According to PBEsol, ordered InAs0.6Sb0.4(100) surface (I-4m2) (6.7 Å thick film) has an average nearest-neighbor distance of 2.695 Å, a distance between the top and bottom atomic planes of the slab of 5.178 Å and a separation of the closest pair of atoms of 2.634 Å.
At the PBEsol level, ordered Nb0.5Ta0.5C(110) surface (P4/mmm) (6.7 Å thick film) shows an average nearest-neighbor distance of 2.148 Å, a distance between the top and bottom atomic planes of the slab of 4.613 Å and a separation of the closest pair of atoms of 2.071 Å.
At the PBEsol level, zinc-blende AlN(110) surface (7.7 Å thick film) shows an average nearest-neighbor distance of 1.844 Å, a distance between the top and bottom atomic planes of the slab of 6.178 Å and a separation of the closest pair of atoms of 1.788 Å.
According to PBE, the (010) surface of HfZrO4 (Pmmn) (7.2 Å film) has an average nearest-neighbor distance of 2.023 Å, a distance between the top and bottom atomic planes of the slab of 5.717 Å and a separation of the closest pair of atoms of 2.001 Å.
At the PBEsol level, fcc Ti(110) surface (10.0 Å thick film) shows an average nearest-neighbor distance of 2.770 Å, a distance between the top and bottom atomic planes of the slab of 8.340 Å and a separation of the closest pair of atoms of 2.728 Å.
According to r²SCAN, the (010) surface of Ta3CN2 (Amm2) (13.5 Å film) has an average nearest-neighbor distance of 2.054 Å, a distance between the top and bottom atomic planes of the slab of 12.70 Å and a separation of the closest pair of atoms of 1.956 Å.
According to rev-vdW-DF2, a sheet of Ge2SeTe (P21/m) (1 layer) has an average nearest-neighbor distance of 2.649 Å, a z_max − z_min of the atomic positions of 8.798 Å, a unit cell dimension a of 4.076 Å and a cell length b of 4.298 Å.
At the PBEsol level, ordered PbS0.4Se0.6(100) surface (I4/mmm) (6.4 Å thick film) shows an average nearest-neighbor distance of 2.852 Å, a distance between the top and bottom atomic planes of the slab of 4.254 Å and a separation of the closest pair of atoms of 2.636 Å.
According to PBEsol, α-Bi(0001) surface (3.9 Å thick film) has an average nearest-neighbor distance of 3.073 Å, a distance between the top and bottom atomic planes of the slab of 1.619 Å and a separation of the closest pair of atoms of 3.073 Å.
At the PBEsol level, AgAl(11-20) surface (R-3m) (7.3 Å thick film) shows an average nearest-neighbor distance of 2.716 Å, a distance between the top and bottom atomic planes of the slab of 5.800 Å and a separation of the closest pair of atoms of 2.690 Å.
According to PBEsol, zinc-blende CuCl(110) surface (16.9 Å thick film) has an average nearest-neighbor distance of 2.245 Å, a distance between the top and bottom atomic planes of the slab of 15.72 Å and a separation of the closest pair of atoms of 2.214 Å.
At the PBEsol level, the (11-20) surface of ZrTiC2 (R-3m) (4.8 Å film) shows an average nearest-neighbor distance of 2.156 Å, a distance between the top and bottom atomic planes of the slab of 3.122 Å and a separation of the closest pair of atoms of 2.117 Å.
According to PBE, ordered AlP0.5As0.5(010) surface (Cm) (6.0 Å thick film) has an average nearest-neighbor distance of 2.389 Å, a distance between the top and bottom atomic planes of the slab of 4.500 Å and a separation of the closest pair of atoms of 2.338 Å.
According to PBEsol, GaAlAsSb(11-20) surface (R3m) (4.2 Å thick film) has an average nearest-neighbor distance of 2.461 Å, a distance between the top and bottom atomic planes of the slab of 2.891 Å and a separation of the closest pair of atoms of 2.407 Å.
At the PBE level, the (010) surface of ZrTiSi4 (Amm2) (7.2 Å film) shows an average nearest-neighbor distance of 2.501 Å, a distance between the top and bottom atomic planes of the slab of 6.012 Å and a separation of the closest pair of atoms of 2.372 Å.
At the PBEsol level, TiVGe2(100) surface (Imm2) (4.8 Å thick film) shows an average nearest-neighbor distance of 2.487 Å, a distance between the top and bottom atomic planes of the slab of 3.178 Å and a separation of the closest pair of atoms of 2.299 Å.
At the PBEsol level, SrSnS3(010) surface (Pnma) (7.7 Å thick film) shows an average nearest-neighbor distance of 2.515 Å, a distance between the top and bottom atomic planes of the slab of 6.964 Å and a separation of the closest pair of atoms of 2.330 Å.
According to PBEsol, the (001) surface of γ-SnF2 (P41212) (6.2 Å film) has an average nearest-neighbor distance of 2.129 Å, a distance between the top and bottom atomic planes of the slab of 4.309 Å and a separation of the closest pair of atoms of 2.060 Å.
At the PBE level, CrGeTe2(001) surface (Pnnm) (6.1 Å thick film) shows an average nearest-neighbor distance of 2.818 Å, a distance between the top and bottom atomic planes of the slab of 4.103 Å and a separation of the closest pair of atoms of 2.786 Å.
At the r²SCAN+D3(BJ) level, a 2D sheet of GaTe (R3m) (2 monolayers) shows an average nearest-neighbor distance of 2.546 Å, a z_max − z_min of the atomic positions of 13.45 Å and a mean interlayer spacing ⟨d⟩ of 8.500 Å.
According to PBE+D3(BJ), a 2D sheet of GaS (R3m) (2 monolayers) has an average nearest-neighbor distance of 2.342 Å, a z_max − z_min of the atomic positions of 12.34 Å and a mean interlayer spacing ⟨d⟩ of 7.698 Å.
At the PBEsol level, the (001) surface of AuCuSn2 (Pnnm) (8.6 Å film) shows an average nearest-neighbor distance of 2.663 Å, a distance between the top and bottom atomic planes of the slab of 6.542 Å and a separation of the closest pair of atoms of 2.614 Å.
At the PBEsol level, TiAl2(010) surface (Cmmm) (12.1 Å thick film) shows an average nearest-neighbor distance of 2.710 Å, a distance between the top and bottom atomic planes of the slab of 10.28 Å and a separation of the closest pair of atoms of 2.665 Å.
At the PBEsol level, a (001) slab of NiSi (roughly 9 Å in thickness, outermost Ni sites occupied by Fe) shows an average nearest-neighbor distance of 2.287 Å, a z_max − z_min of the atomic positions of 7.549 Å and a minimum distance d_min from a substitution site to any atom in the rest of the slab of 2.229 Å.
At the PBEsol level, CaMg2Bi2(0001) surface (P-3m1) (7.6 Å thick film) shows an average nearest-neighbor distance of 2.915 Å, a distance between the top and bottom atomic planes of the slab of 5.119 Å and a separation of the closest pair of atoms of 2.809 Å.
According to LDA, a (100) slab of TiO2(B) (17.3 Å thick film) has an average nearest-neighbor distance of 1.833 Å, a distance between the top and bottom atomic planes of the slab of 15.81 Å and a separation of the closest pair of atoms of 1.729 Å.
According to PBE+D3(BJ), a 2D sheet of LaYGeI2 (R3m) (3 monolayers) has an average nearest-neighbor distance of 3.057 Å, a z_max − z_min of the atomic positions of 28.49 Å and a mean interlayer spacing ⟨d⟩ of 10.59 Å.
According to LDA, rutile WO2(100) surface (4.9 Å thick film) has an average nearest-neighbor distance of 1.929 Å, a distance between the top and bottom atomic planes of the slab of 5.111 Å and a separation of the closest pair of atoms of 1.929 Å.
According to PBE, the (101) surface of CuO (P42/mmc) (5.1 Å film) has an average nearest-neighbor distance of 1.859 Å, a distance between the top and bottom atomic planes of the slab of 3.596 Å and a separation of the closest pair of atoms of 1.834 Å.
At the PBE level, chalcopyrite ZnGeP2(110) surface (3.9 Å thick film) shows an average nearest-neighbor distance of 2.272 Å, a distance between the top and bottom atomic planes of the slab of 2.715 Å and a separation of the closest pair of atoms of 2.252 Å.
At the PBEsol level, CoNiSi2(110) surface (P4/mmm) (7.8 Å thick film) shows an average nearest-neighbor distance of 2.330 Å, a distance between the top and bottom atomic planes of the slab of 6.024 Å and a separation of the closest pair of atoms of 2.249 Å.
According to PBEsol, CaMg2Sb2(0001) surface (P-3m1) (7.5 Å thick film) has an average nearest-neighbor distance of 2.856 Å, a distance between the top and bottom atomic planes of the slab of 5.008 Å and a separation of the closest pair of atoms of 2.750 Å.